First-principles data

With HSE06, we obtain for PbHgO2 (R-3m) a calculated band gap Eg of 2.0 eV.

Calculations on Ir₂La₂Rb₃O₁₂ (P4̄m2, #115) with r2SCAN yield a calculated band gap Eg of 0.0 eV.